Relaxed structures from a DFT study of V on Au's site at the 1/2⟨110⟩ 60° dislocation in Au (Fm-3m)

They can include metastable forms and reference structures, such as a clean host or a free molecule. Learned potentials proposed many of the starting structures, and made any amorphous part.

The defect in the dipole's cell (Au629V, net moment 2.7 μB), relaxed in PBEsol with the first 432 atoms held:
630
Lattice="43.9403 0 -0.7218 1.2405 28.2963 0.7132 0 0 8.6613" pbc="T T T"
Au 30.898 0.944 -0.379
Au 25.762 1.048 -0.359
Au 36.045 0.956 -0.277
Au 20.598 1.246 -0.286
Au 27.482 3.318 -0.309
Au 32.586 3.256 -0.284
Au 22.343 3.484 -0.265
Au 37.706 3.279 -0.156
Au 24.117 5.735 -0.234
Au 41.219 1.049 -0.068
Au 42.842 3.41 -0.025
Au 21.354 15.452 0.074
Au 19.93 20.302 0.224
Au 3.418 10.666 0.269
Au 21.758 22.606 0.272
Au 23.527 24.86 0.304
Au 30.442 26.945 0.264
Au 35.608 26.94 0.29
Au 25.272 27.098 0.326
Au 1.867 8.208 0.388
Au 1.799 15.387 0.369
Au 20.11 27.293 0.397
Au 40.818 26.998 0.543
Au 42.774 22.468 0.58
Au 0.494 5.775 0.713
Au 44.384 24.811 0.692
Au 2.457 1.239 0.805
Au 4.097 3.591 0.917
Au 33.466 0.942 1.093
Au 28.332 0.979 1.065
Au 23.183 1.144 1.118
Au 7.662 1.351 1.085
Au 30.035 3.273 1.136
Au 18.012 1.334 1.193
Au 12.848 1.4 1.218
Au 35.143 3.259 1.212
Au 24.919 3.391 1.15
Au 19.751 3.582 1.217
Au 26.666 5.664 1.198
Au 21.545 5.822 1.233
Au 5.761 5.899 1.224
Au 43.357 8.107 1.224
Au 38.634 0.983 1.28
Au 9.334 3.659 1.262
Au 14.542 3.7 1.284
Au 16.305 5.97 1.303
Au 23.492 8.119 1.263
Au 18.646 8.322 1.307
Au 43.805 1.14 1.448
Au 40.27 3.332 1.357
Au 41.872 5.698 1.374
Au 11.007 5.981 1.366
Au 9.122 8.33 1.445
Au 13.89 8.419 1.369
Au 20.42 10.669 1.357
Au 15.572 10.831 1.417
Au 22.11 13.006 1.426
Au 10.721 10.801 1.496
Au 12.356 13.234 1.533
Au 17.24 13.196 1.471
Au 18.917 15.545 1.533
Au 4.005 22.616 1.545
Au 2.067 27.171 1.468
Au 5.866 10.718 1.619
Au 7.485 13.149 1.627
Au 9.132 15.587 1.625
Au 14.023 15.634 1.564
Au 20.619 17.889 1.6
Au 10.79 18.008 1.618
Au 15.715 18.008 1.606
Au 7.477 20.34 1.625
Au 12.456 20.394 1.639
Au 9.081 22.722 1.625
Au 5.604 24.982 1.56
Au 7.237 27.334 1.633
Au 4.296 8.295 1.67
Au 4.246 15.476 1.737
Au 5.88 17.917 1.686
Au 2.531 20.204 1.712
Au 22.399 20.224 1.661
Au 17.445 20.357 1.665
Au 24.326 22.521 1.693
Au 14.144 22.739 1.703
Au 19.211 22.674 1.725
Au 26.117 24.762 1.71
Au 10.732 25.063 1.705
Au 33.023 26.926 1.703
Au 27.858 27.006 1.732
Au 0.971 10.565 1.813
Au 2.598 13.026 1.765
Au 0.98 17.745 1.847
Au 20.953 24.951 1.775
Au 15.841 25.058 1.786
Au 38.207 26.967 1.826
Au 22.688 27.201 1.808
Au 12.407 27.382 1.825
Au 17.54 27.356 1.858
Au 41.772 24.726 1.986
Au 43.414 27.073 2.108
Au 1.488 3.501 2.22
Au 3.093 5.848 2.314
Au 5.052 1.319 2.366
Au 30.898 0.944 2.508
Au 25.762 1.048 2.528
Au 36.045 0.956 2.61
Au 20.598 1.246 2.601
Au 10.262 1.38 2.627
Au 27.482 3.318 2.578
Au 32.586 3.256 2.603
Au 22.343 3.484 2.622
Au 6.723 3.623 2.591
Au 44.024 20.101 2.555
Au 15.429 1.388 2.66
Au 37.706 3.279 2.731
Au 11.938 3.695 2.737
Au 17.148 3.66 2.698
Au 24.117 5.735 2.653
Au 18.942 5.908 2.709
Au 21.054 8.219 2.725
Au 41.219 1.049 2.819
Au 8.383 5.939 2.796
Au 13.651 5.997 2.784
Au 11.514 8.386 2.846
Au 16.263 8.397 2.781
Au 22.843 10.556 2.78
Au 17.998 10.77 2.828
Au 42.842 3.41 2.863
Au 13.146 10.839 2.897
Au 19.678 13.114 2.891
Au 14.798 13.238 2.943
Au 1.439 22.538 2.922
Au 3.031 24.902 2.941
Au 6.713 8.3 2.967
Au 8.297 10.752 2.992
Au 9.92 13.196 3.019
Au 21.354 15.452 2.961
Au 11.576 15.624 3.033
Au 16.472 15.608 2.99
Au 18.173 17.963 3.049
Au 6.548 22.679 3.028
Au 4.653 27.264 2.984
Au 5.044 13.1 3.134
Au 6.69 15.538 3.118
Au 8.333 17.971 3.086
Au 13.252 18.023 3.052
Au 4.998 20.283 3.091
Au 19.93 20.302 3.111
Au 9.963 20.378 3.069
Au 14.952 20.387 3.098
Au 11.613 22.74 3.112
Au 8.168 25.039 3.072
Au 3.418 10.666 3.156
Au 3.428 17.845 3.199
Au 21.758 22.606 3.159
Au 16.676 22.719 3.165
Au 23.527 24.86 3.191
Au 18.393 25.019 3.232
Au 13.289 25.069 3.204
Au 30.442 26.945 3.151
Au 35.608 26.94 3.177
Au 25.272 27.098 3.213
Au 9.827 27.364 3.191
Au 1.867 8.208 3.275
Au 1.799 15.387 3.256
Au 20.11 27.293 3.284
Au 14.975 27.384 3.3
Au 40.818 26.998 3.43
Au 42.774 22.468 3.467
Au 0.494 5.775 3.6
Au 44.384 24.811 3.579
Au 2.457 1.239 3.692
Au 4.097 3.591 3.804
Au 33.466 0.942 3.98
Au 28.332 0.979 3.952
Au 23.183 1.144 4.005
Au 7.662 1.351 3.972
Au 30.035 3.273 4.023
Au 24.919 3.391 4.037
Au 18.012 1.334 4.08
Au 12.848 1.4 4.105
Au 35.143 3.259 4.099
Au 19.751 3.582 4.104
Au 9.334 3.659 4.149
Au 26.666 5.664 4.085
Au 21.545 5.822 4.12
Au 5.761 5.899 4.111
Au 43.357 8.107 4.111
Au 38.634 0.983 4.167
Au 40.27 3.332 4.244
Au 14.542 3.7 4.171
Au 16.305 5.97 4.191
Au 23.492 8.119 4.15
Au 18.646 8.322 4.194
Au 20.42 10.669 4.245
Au 43.805 1.14 4.335
Au 41.872 5.698 4.261
Au 11.007 5.981 4.253
Au 9.122 8.33 4.332
Au 13.89 8.419 4.257
Au 15.572 10.831 4.304
Au 22.11 13.006 4.313
Au 10.721 10.801 4.383
Au 12.356 13.234 4.42
Au 17.24 13.196 4.358
Au 18.917 15.545 4.42
Au 4.005 22.616 4.433
Au 5.604 24.982 4.447
Au 2.067 27.171 4.355
Au 5.866 10.718 4.506
Au 7.485 13.149 4.514
Au 9.132 15.587 4.512
Au 14.023 15.634 4.451
Au 20.619 17.889 4.487
Au 10.79 18.008 4.505
Au 15.715 18.008 4.493
Au 22.399 20.224 4.548
Au 7.477 20.34 4.512
Au 12.456 20.394 4.526
Au 9.081 22.722 4.512
Au 7.237 27.334 4.52
Au 4.296 8.295 4.557
Au 4.246 15.476 4.624
Au 5.88 17.917 4.573
Au 2.531 20.204 4.599
Au 17.445 20.357 4.552
Au 24.326 22.521 4.58
Au 14.144 22.739 4.59
Au 19.211 22.674 4.612
Au 26.117 24.762 4.597
Au 10.732 25.063 4.592
Au 33.023 26.926 4.59
Au 27.858 27.006 4.62
Au 0.971 10.565 4.7
Au 2.598 13.026 4.652
Au 0.98 17.745 4.734
Au 20.953 24.951 4.662
Au 15.841 25.058 4.673
Au 38.207 26.968 4.713
Au 22.688 27.201 4.695
Au 12.407 27.382 4.712
Au 17.54 27.356 4.746
Au 41.772 24.726 4.873
Au 43.414 27.073 4.996
Au 1.488 3.501 5.107
Au 3.093 5.848 5.201
Au 5.052 1.319 5.253
Au 30.898 0.944 5.395
Au 25.762 1.048 5.415
Au 44.024 20.101 5.442
Au 36.045 0.956 5.497
Au 20.598 1.246 5.488
Au 10.262 1.38 5.514
Au 15.429 1.388 5.547
Au 27.482 3.318 5.465
Au 32.586 3.256 5.49
Au 22.343 3.484 5.51
Au 6.723 3.623 5.478
Au 24.117 5.735 5.54
Au 37.706 3.279 5.618
Au 11.938 3.695 5.624
Au 17.148 3.66 5.586
Au 18.942 5.908 5.596
Au 21.054 8.219 5.612
Au 41.219 1.049 5.706
Au 8.383 5.94 5.683
Au 13.651 5.997 5.671
Au 11.514 8.386 5.733
Au 16.263 8.397 5.668
Au 22.843 10.556 5.667
Au 17.998 10.77 5.715
Au 42.842 3.41 5.75
Au 13.145 10.839 5.784
Au 19.678 13.114 5.778
Au 14.798 13.238 5.83
Au 21.354 15.452 5.848
Au 1.439 22.538 5.809
Au 3.031 24.902 5.828
Au 6.713 8.3 5.855
Au 8.297 10.752 5.879
Au 9.92 13.196 5.906
Au 11.576 15.624 5.92
Au 16.472 15.608 5.877
Au 13.252 18.023 5.939
Au 18.173 17.963 5.936
Au 6.548 22.679 5.916
Au 4.653 27.264 5.871
Au 3.418 10.666 6.043
Au 5.044 13.1 6.021
Au 6.69 15.538 6.005
Au 8.333 17.971 5.973
Au 4.998 20.283 5.978
Au 19.93 20.302 5.998
Au 9.963 20.378 5.956
Au 14.952 20.387 5.985
Au 21.758 22.606 6.046
Au 11.613 22.74 5.999
Au 8.168 25.039 5.959
Au 30.442 26.945 6.038
Au 1.799 15.387 6.143
Au 3.428 17.845 6.086
Au 16.676 22.719 6.052
Au 23.527 24.86 6.078
Au 18.393 25.019 6.119
Au 13.289 25.069 6.091
Au 35.608 26.94 6.064
Au 25.272 27.098 6.1
Au 9.827 27.364 6.078
Au 1.867 8.208 6.162
Au 20.11 27.293 6.171
Au 14.975 27.384 6.187
Au 40.818 26.998 6.317
Au 42.774 22.468 6.354
Au 0.494 5.775 6.487
Au 44.384 24.811 6.466
Au 2.457 1.239 6.579
Au 4.097 3.591 6.692
Au 28.332 0.979 6.839
Au 33.466 0.942 6.867
Au 23.183 1.144 6.893
Au 7.662 1.351 6.859
Au 30.035 3.273 6.91
Au 24.919 3.391 6.925
Au 18.012 1.334 6.968
Au 12.848 1.4 6.992
Au 35.143 3.259 6.987
Au 19.751 3.582 6.991
Au 9.334 3.659 7.037
Au 26.666 5.664 6.973
Au 21.545 5.822 7.007
Au 5.761 5.899 6.998
Au 23.492 8.119 7.038
Au 43.357 8.107 6.999
Au 38.634 0.983 7.053
Au 40.27 3.332 7.131
Au 14.542 3.7 7.058
Au 41.872 5.698 7.149
Au 11.007 5.981 7.14
Au 16.305 5.97 7.078
Au 18.646 8.322 7.081
Au 13.89 8.419 7.144
Au 20.42 10.669 7.131
Au 43.805 1.14 7.223
Au 9.122 8.33 7.219
Au 15.572 10.831 7.191
Au 22.11 13.006 7.2
Au 17.24 13.196 7.245
Au 2.067 27.171 7.242
Au 10.721 10.801 7.27
Au 12.356 13.234 7.307
Au 18.917 15.545 7.307
Au 14.023 15.634 7.338
Au 4.005 22.616 7.32
Au 5.604 24.982 7.334
Au 4.296 8.295 7.444
Au 5.866 10.718 7.393
Au 7.485 13.149 7.402
Au 9.132 15.587 7.399
Au 20.619 17.889 7.374
Au 10.79 18.008 7.392
Au 15.715 18.008 7.38
Au 22.399 20.224 7.435
Au 7.477 20.34 7.399
Au 12.456 20.394 7.413
Au 17.445 20.357 7.439
Au 9.081 22.722 7.399
Au 7.237 27.334 7.407
Au 2.598 13.026 7.539
Au 4.246 15.476 7.511
Au 5.88 17.917 7.461
Au 2.531 20.204 7.486
Au 24.326 22.521 7.468
Au 14.144 22.739 7.477
Au 19.211 22.674 7.499
Au 26.117 24.762 7.485
Au 20.953 24.951 7.549
Au 10.732 25.063 7.479
Au 33.023 26.926 7.478
Au 27.858 27.006 7.507
Au 0.971 10.565 7.586
Au 0.98 17.745 7.621
Au 15.841 25.058 7.56
Au 38.207 26.967 7.601
Au 22.688 27.201 7.582
Au 12.407 27.382 7.599
Au 17.54 27.356 7.633
Au 41.772 24.726 7.76
Au 43.414 27.073 7.883
Au 1.488 3.502 7.994
Au 5.052 1.319 8.14
Au 3.093 5.848 8.088
Au 44.024 20.101 8.33
Au 10.262 1.38 8.401
Au 15.429 1.388 8.434
Au 6.723 3.623 8.365
Au 11.938 3.695 8.511
Au 17.148 3.66 8.472
Au 18.942 5.908 8.483
Au 21.054 8.219 8.499
Au 8.383 5.939 8.569
Au 13.651 5.997 8.558
Au 11.514 8.386 8.62
Au 16.263 8.397 8.555
Au 22.843 10.556 8.554
Au 17.998 10.77 8.602
Au 6.713 8.3 8.741
Au 13.146 10.839 8.671
Au 19.678 13.114 8.665
Au 14.798 13.238 8.717
Au 1.439 22.538 8.695
Au 3.031 24.902 8.715
Au 8.297 10.752 8.766
Au 9.92 13.196 8.793
Au 11.576 15.624 8.807
Au 16.472 15.608 8.764
Au 13.252 18.023 8.826
Au 18.173 17.963 8.823
Au 9.963 20.378 8.843
Au 6.548 22.679 8.802
Au 8.168 25.039 8.846
Au 4.653 27.264 8.757
Au 5.044 13.1 8.908
Au 6.69 15.538 8.892
Au 8.333 17.971 8.86
Au 4.998 20.283 8.865
Au 14.952 20.387 8.872
Au 11.613 22.74 8.886
Au 16.676 22.719 8.939
Au 3.428 17.845 8.973
Au 18.393 25.019 9.006
Au 13.289 25.069 8.977
Au 9.827 27.364 8.965
Au 14.975 27.384 9.074
Au 42.462 10.468 -0.263
Au 44.092 12.923 -0.32
Au 29.205 5.616 -0.243
Au 34.266 5.586 -0.191
Au 30.936 7.948 -0.176
Au 25.959 8.038 -0.188
Au 40.887 8.032 -0.16
Au 37.556 10.346 -0.152
Au 39.204 12.779 -0.18
Au 40.84 15.215 -0.198
Au 42.471 17.647 -0.218
Au 39.33 5.637 -0.107
Au 35.919 7.949 -0.144
Au 32.641 10.322 -0.129
Au 27.723 10.378 -0.126
Au 29.427 12.731 -0.067
Au 34.31 12.742 -0.114
Au 35.94 15.112 -0.102
Au 37.589 17.558 -0.063
Au 24.542 12.894 -0.037
Au 31.127 15.089 -0.043
Au 26.223 15.23 0.033
Au 32.757 17.443 0.005
Au 39.178 20.018 -0.032
Au 27.897 17.571 0.099
Au 23.054 17.79 0.144
Au 29.64 19.94 0.144
Au 34.386 19.919 0.074
Au 32.211 22.323 0.141
Au 37.485 22.378 0.122
Au 24.843 20.126 0.2
Au 26.925 22.433 0.217
Au 33.93 24.626 0.184
Au 28.72 24.678 0.228
Au 39.146 24.696 0.318
Au 31.736 5.59 1.219
Au 40.01 10.398 1.248
Au 41.646 12.838 1.2
Au 43.293 15.286 1.168
Au 36.797 5.598 1.294
Au 33.429 7.938 1.284
Au 28.442 7.979 1.257
Au 38.407 7.978 1.304
Au 30.177 10.325 1.317
Au 35.098 10.322 1.311
Au 25.276 10.454 1.324
Au 36.755 12.736 1.308
Au 38.4 15.166 1.31
Au 40.023 17.598 1.314
Au 41.594 20.022 1.274
Au 31.866 12.687 1.373
Au 26.98 12.797 1.391
Au 33.54 15.084 1.362
Au 35.175 17.522 1.439
Au 28.661 15.141 1.452
Au 23.785 15.34 1.496
Au 30.329 17.496 1.502
Au 36.773 19.986 1.483
Au 25.478 17.676 1.568
Au 32.013 19.894 1.552
Au 27.254 20.021 1.618
Au 34.857 22.338 1.556
Au 29.557 22.364 1.624
Au 31.327 24.629 1.638
Au 40.108 22.419 1.681
Au 36.534 24.658 1.654
Au 29.204 5.615 2.645
Au 42.463 10.467 2.625
Au 44.093 12.924 2.567
Au 34.265 5.586 2.696
Au 30.934 7.944 2.713
Au 35.922 7.941 2.745
Au 25.959 8.037 2.699
Au 40.888 8.031 2.726
Au 37.553 10.352 2.733
Au 39.197 12.781 2.705
Au 40.852 15.216 2.689
Au 42.47 17.647 2.669
Au 39.329 5.637 2.78
Au 32.642 10.303 2.763
Au 27.721 10.375 2.763
Au 29.418 12.73 2.823
Au 34.314 12.709 2.789
Au 35.96 15.124 2.806
Au 37.6 17.563 2.825
Au 24.543 12.893 2.851
Au 31.106 15.091 2.864
Au 26.212 15.23 2.92
Au 32.751 17.476 2.911
Au 39.179 20.021 2.856
Au 27.904 17.569 2.982
Au 23.052 17.79 3.031
Au 29.642 19.936 3.03
Au 34.383 19.936 2.965
Au 32.21 22.329 3.026
Au 37.484 22.378 3.009
Au 24.842 20.127 3.087
Au 26.924 22.434 3.104
Au 33.931 24.626 3.072
Au 28.719 24.68 3.115
Au 39.145 24.695 3.206
Au 31.735 5.59 4.106
Au 28.443 7.979 4.145
Au 40.01 10.398 4.134
Au 41.645 12.839 4.084
Au 43.294 15.286 4.06
Au 36.798 5.597 4.185
Au 33.43 7.936 4.174
Au 38.407 7.979 4.189
Au 30.177 10.326 4.207
Au 35.098 10.327 4.2
Au 25.277 10.454 4.211
Au 31.867 12.69 4.244
Au 36.754 12.738 4.201
Au 38.4 15.168 4.194
Au 40.024 17.599 4.204
Au 41.595 20.023 4.161
Au 26.98 12.798 4.281
Au 28.66 15.142 4.336
Au 33.53 15.096 4.315
Au 35.178 17.525 4.31
Au 23.785 15.341 4.388
Au 30.328 17.497 4.394
Au 32.012 19.898 4.442
Au 36.773 19.988 4.371
Au 34.855 22.335 4.446
Au 25.477 17.677 4.452
Au 27.254 20.021 4.503
Au 29.558 22.365 4.508
Au 31.328 24.628 4.528
Au 36.533 24.657 4.542
Au 40.107 22.418 4.568
Au 29.205 5.615 5.532
Au 42.462 10.468 5.511
Au 44.092 12.923 5.453
Au 34.266 5.585 5.583
Au 30.936 7.948 5.6
Au 35.919 7.95 5.63
Au 25.959 8.038 5.586
Au 40.887 8.032 5.613
Au 37.556 10.346 5.618
Au 39.203 12.78 5.589
Au 40.84 15.215 5.576
Au 42.471 17.647 5.556
Au 39.33 5.638 5.666
Au 32.641 10.321 5.653
Au 27.724 10.378 5.65
Au 29.429 12.735 5.712
Au 34.308 12.749 5.696
Au 24.542 12.893 5.738
Au 35.94 15.125 5.712
Au 37.592 17.563 5.714
Au 39.179 20.019 5.743
Au 31.125 15.1 5.772
Au 26.223 15.229 5.806
Au 32.755 17.445 5.812
Au 27.898 17.571 5.867
Au 23.053 17.79 5.918
Au 29.64 19.942 5.915
Au 34.385 19.914 5.857
Au 32.211 22.323 5.915
Au 37.485 22.378 5.898
Au 24.843 20.126 5.974
Au 26.925 22.433 5.991
Au 33.93 24.625 5.959
Au 28.72 24.678 6.001
Au 39.146 24.696 6.093
Au 43.289 15.285 6.945
Au 31.736 5.591 6.993
Au 28.442 7.979 7.032
Au 40.009 10.399 7.022
Au 41.646 12.838 6.972
Au 41.595 20.022 7.048
Au 36.796 5.6 7.07
Au 33.429 7.939 7.059
Au 38.408 7.977 7.077
Au 30.182 10.334 7.093
Au 35.096 10.33 7.085
Au 25.277 10.454 7.098
Au 31.89 12.741 7.14
Au 36.772 12.721 7.082
Au 38.396 15.167 7.083
Au 40.024 17.599 7.09
Au 26.98 12.797 7.166
Au 28.663 15.143 7.225
V 33.534 15.094 7.171
Au 35.157 17.47 7.204
Au 23.789 15.341 7.273
Au 30.312 17.512 7.282
Au 25.477 17.677 7.341
Au 32.014 19.893 7.328
Au 36.773 19.977 7.257
Au 34.857 22.332 7.331
Au 27.255 20.021 7.391
Au 29.555 22.366 7.396
Au 31.328 24.626 7.414
Au 36.532 24.657 7.429
Au 40.107 22.417 7.455
